{"formula": "MnCl2(10-14) surface", "case": "top Mn atom (originally bonded to 5 Cl) carrying 2 NMe3, surface unit cell of 1.58 nm²", "xc": "r2SCAN+rVV10", "remark": "a state may be metastable", "Bader charge of the Mn atom [e]": 1.42, "total Bader charge of the ligands [e]": 0.16, "outward displacement of the Mn atom [Å]": 1.52, "length of the Mn atom's shortest bond to the surface [Å]": 2.48, "number of the Mn atom's remaining bonds to the surface": 3}
{"formula": "luzonite-type Ga3AlAs4", "case": "Mn_Al defect, ordered alloy", "xc": "DFT (r2SCAN)", "Bader charge of the Mn atom (defect charge 0) [e]": 0.94, "Bader charge of the Mn atom (defect charge -1) [e]": 0.94}
{"formula": "ZnTe", "sg": "F-43m, no. 216", "case": "Mn_i defect", "xc": "r2SCAN+rVV10", "remark": "the guest may have taken a host atom's site", "Bader charge of the Mn atom (defect charge +1) [e]": 0.85, "Bader charge of the Mn atom (defect charge 0) [e]": 0.87}